Simulation summary

crystal; symmetry; theory; highest polar longitudinal frequency [cm-1]
monoclinic WRb2Cl6; C2/m; r2SCAN+U+rVV10 and HSE06; 335
TaPtGa; F-43m; r²SCAN; 222
orthorhombic CuTmEuS3; Cmcm; PBEsol+U; 298
monoclinic Ge7F16; Cc; r2SCAN and r2SCAN+rVV10; 640